Calculated properties

We ran PBEsol on Cs4AuI2Cl (space group P-1) and found that its E_form is -1.38 eV/atom. We ran r2SCAN+D3(BJ) on MgIn₂ZnSn₂ (space group Ibam) and found that its E_form is 0.01 eV/atom. We ran HSE06 on KVBr₆ (space group F4̄3m) and found that its E_form is -1.04 eV/atom. We ran r2SCAN on BaSrPd₂Rh₄In₈ (space group P2/m) and found that its E_form is -0.51 eV/atom.